Simulation summary

Task: estimate the HSE06 result for the (10$\bar{1}$0) surface of LaC$_{8}$ [P6/mmm] (8.6 Å thick film) (remark: doubtful: it includes the strain energy of another functional's geometry).
Answer: surface energy σ 2.26 J/m²

Q: What does LDA give for Ba$_{2}$CoN$_{2}$ [I4/mmm]?
A: The net spin moment is 0.20 Bohr magnetons per atom.

Task: estimate the BEEF-vdW result for a neutral H interstitial in ScVCr2O6 [R3] (40-atom cell).
Answer: M$_{tot}$ per cell 15 Bohr magnetons and largest local spin magnetic moment μ$_{spin}$ 2.713 Bohr magnetons

Task: estimate the HSE06 result for Ti$_{5}$Cu [Cmmm].
Answer: density of states within about 0.4 eV of the Fermi energy 0.940 states/eV per atom

Q: What does SG4 give for tin-site antimony (Sb$_\text{Sn}$) (next to 3 Ge and 1 Sn) in Sn$_{3}$Ge$_{3}$Si$_{2}$ [Pm] (1/12 substitution) (remark: doubtful: it includes the strain energy of another functional's geometry)?
A: The substitution energy E$_{sub}$ is 0.50 eV.

Q: What does PBEsol give for a neutral selenium interstitial (Se$_\text{i}$) in Cd$_{4}$HgZnSe$_{6}$ [P3m1] (48-atom supercell, elemental reference states)?
A: The E$_{form}$ is 1.35 eV.

Q: What does MACE-MPA-0 (machine-learned potential) give for the (10$\bar{1}$0) surface of ScHf$_{2}$Rh$_{4}$Zn [R$\bar{3}$m] (5.2 Å thick film)?
A: The surface energy σ is 1.72 J/m².

Task: estimate the rev-vdW-DF2 result for Mo substituting for Zr in rock-salt ZrC [Fm-3m] (1 in 16) (remark: doubtful: it includes the strain energy of another functional's geometry).
Answer: substitution energy E$_{sub}$ 1.95 eV

Q: What does PBEsol give for F substituting for O (site 2 of 4) in ZrVO4 [C2/m] (6.25% F)?
A: The M$_{tot}$ per cell is 5 Bohr magnetons and the largest local spin magnetic moment μ$_{spin}$ is 1.382 Bohr magnetons.

Task: estimate the LDA result for aluminum-site indium (In$_\text{Al}$) (next to 6 Al, 3 Co, 2 Ni and 3 Rh) in RhCoNiAl$_{3}$ [P3m1] (x_In = 16.7%).
Answer: density of states within about 0.4 eV of the Fermi energy 0.579 states/eV per atom, near-E$_{F}$ spin polarization -1.05 % and largest local spin magnetic moment μ$_{spin}$ 0.328 Bohr magnetons

Q: What does HSE06 give for Sc2ZrCo3 [P4/mmm] (remark: doubtful: it includes the strain energy of another functional's geometry)?
A: The E$_{f}$ is -0.50 eV atom⁻¹.

Q: What does PBEsol give for LaIrSbO [P4/nmm] (remark: without LO-TO splitting)?
A: The highest phonon wavenumber at q = 0 (without LO–TO splitting) is 379 1/cm.

Q: What does SOGGA give for the (010) surface of Cd$_{5}$Se$_{3}$Te$_{2}$ [R3m] (8.8 Å thick film)?
A: The VBM depth below vacuum is 5.45 eV.

Q: What does HSE06 give for the (100) surface of Ce$_{2}$Pd$_{2}$Pb [P4/mbm] (3.9 Å thick film)?
A: The work function φ is 3.34 eV.

Q: What does HSE06 give for the (100) surface of Ti$_{2}$Ta$_{2}$Zn [Fmmm] (6.9 Å thick film) (remark: doubtful: it includes the strain energy of another functional's geometry)?
A: The surface energy σ is 2.22 J/m².

Task: estimate the PET-OMat-S (machine-learned potential) result for a neutral missing copper atom (v$_\text{Cu}$) (4-fold site) in Ca$_{2}$Cu$_{3}$ZnGe$_{4}$ [P$\bar{4}$m2] (30-atom supercell, elemental reference states).
Answer: E$_{form}$ 1.00 eV